First-principles data

Formula; System; Functional; net μ_spin per cell [μ_B]; Largest single-site spin moment (m_max) [μ_B]
D03-ordered triiron aluminide; Zn-for-Al substitution (Zn_Al), 1 in every 8 substituted; GGA-PBEsol; 46.89; 2.296